At the GGA-PBEsol level, ordered Sn0.2Si0.3Ge0.5 in R3m, no. 160 shows an average volume per atom of 24.1 Å3/atom.

At the RPBE level, VHfO4 in P-4m2, no. 115 shows a max. atomic spin moment ms of 1.065 μ_B.

At the GGA-PBEsol level, ZrTiGe in Cmcm, no. 63 ((001) plane strained biaxially by +2.4%) shows an average volume per atom of 18.4 Å3/atom.

At the PBE+D3(BJ) level, ordered WS0.75Se1.25 in P3m1, no. 156 shows a conduction-band effective mass of 0.51 mₑ.

At the PBE+U level, Re2NiRbO8 in P-3, no. 147 shows a length of lattice vector a of 5.582 Å and a cell parameter along the c axis of 8.004 Å.

At the GGA-PBEsol level, OsSbS in P2_1/c, no. 14 (uniaxially strained by +3% along [100]) shows a strain energy Es of 12.20 meV/atom and a uniaxial stress σ (positive in tension) of 7.053 GPa.

At the PET-OMat-S (machine-learned potential) level, TaWN2 in P3m1 shows an average volume per atom of 12.6 Å3/atom.

According to AM05, VNaPO5 in C2/c, no. 15 (ferromagnetic configuration) has a net magnetic moment μ of 0.12 μB/atom.